## Tl4Br3At [Cmmm, #65], Tl-site Hg (next to 2 At and 4 Br), 1 in 16
optB88-vdW results
remark: doubtful
net spin magnetic moment per cell: 0.335 Bohr magnetons
largest local magnetic moment (spin contribution): 0.098 Bohr magnetons